Computed values

rev-vdW-DF2 predicts that SiH$_3$Cl adsorbed on (100)-oriented CoSi with Co/Si termination after predeposition of 13.7 Si atoms/nm² (lateral cell area: 1.17 nm²) has a Si-H bond length within the adsorbate of 1.49 Å and a Si-Cl bond length within the adsorbate of 2.08 Å.